First-principles data

## amorphous Ga-Zn oxide (Ga:Zn = 5:1), O vacancy holding one H (charge 0; as H on metal; the missing O was bonded to 3 Ga; nearest metals Ga at 1.7 Å, Ga at 1.8 Å, Ga at 2.4 Å, Ga at 3.4 Å and Ga at 3.7 Å)
LAK on r2SCAN geometries results
remark: not checked against measurements; a learned potential made the glass; this form is never the stable one in HSE06
RMS field spread σB of the whole In, Ga and H EPR hyperfine pattern about its center of gravity: 51.3 mT
standard deviation of the full EPR spectrum due to In, Ga and H hyperfine splittings excluding the largest-contributing nucleus: 22.1 mT
unpaired-spin participation ratio relative to the cell size (about 170 atoms): 0.043

## am-InGaZnO4, O vacancy (charge +1; the missing O was bonded to 2 In and 2 Ga; nearest metals In at 2.0 Å, Ga at 2.1 Å, Ga at 2.3 Å, In at 2.6 Å and Zn at 2.9 Å)
DFT-r2SCAN results
remark: not checked against measurements; a learned potential made the glass; it may ionize in a larger cell; this form is never the stable one in HSE06
RMS field spread σB of the whole In, Ga and H EPR hyperfine pattern about its center of gravity: 190.6 mT
standard deviation of the full EPR spectrum due to In, Ga and H hyperfine splittings excluding the largest-contributing nucleus: 29.5 mT
unpaired-spin participation ratio relative to the cell size (about 170 atoms): 0.078